First-principles data

Formula, Symmetry, Theory, Result
TaRuB, #55, DFT-r2SCAN, elastic constant (C11) 508 GPa; elastic constant (C12) 144 GPa; elastic constant (C13) 275 GPa; elastic constant (C22) 500 GPa; elastic constant (C23) 281 GPa; elastic constant (C33) 347 GPa
Pu3Br3F5, #189, r²SCAN+rVV10, states at Fermi level with spin-orbit coupling 0.84 per eV per atom
Y2Ti2O7, #4, DFT-r2SCAN, electron effective mass 3.80 m_e
Mg5Au3, I4/mcm, DFT-r2SCAN, states at Fermi level with spin-orbit coupling 0.20 per eV per atom
Nb2Co3Ge, #194, DFT-r2SCAN, elastic constant (C11) 348 GPa; elastic constant (C12) 129 GPa; elastic constant (C13) 128 GPa; elastic constant (C33) 312 GPa; elastic constant (C44) 81.8 GPa
BaMg4Al, #51, DFT-r2SCAN, resistivity times mean free path along worst axis 51.1 ×10⁻¹⁶ Ω m²
CsKU2O7, P4/mmm, DFT-r2SCAN, volume 18.0 Å³/atom
CaMg5(CO3)(PO4)3(OH), P-1, r²SCAN+rVV10, "electrons per atom (filled shells, O 2p) 5.2; band centre from the valence band top (filled shells, O 2p) -2.81 eV"
Li2In2Se3S, #5, r²SCAN+rVV10, hole mass (at 17° from a) 0.39 m_e; hole mass (along b) 1.1 m_e; hole mass (at 17° from the normal to the ab plane) 4.1 m_e
KBa2CeF8, #119, r²SCAN+U, magnetisation 0.053 T
TlMnBr4, P-1, r²SCAN+U+rVV10 shifted to the HSE06 gap, refractive index at long wavelengths 2.46; electronic permittivity 6.04; refractive index at 589 nm 2.05; birefringence at long wavelengths 0.649; birefringence at 589 nm 1.031; onset of direct absorption at 1 per μm 1.16 eV
YMnC2, #38, DFT-r2SCAN, "electrons per atom (filled shells, Y 4d) 2.0; band centre from the Fermi level (filled shells, Y 4d) -3.52 eV; electrons per atom (filled shells, Mn 3d) 5.6; band centre from the Fermi level (filled shells, Mn 3d) -2.72 eV; electrons per atom (filled shells, C 2p) 3.3; band centre from the Fermi level (filled shells, C 2p) -4.86 eV"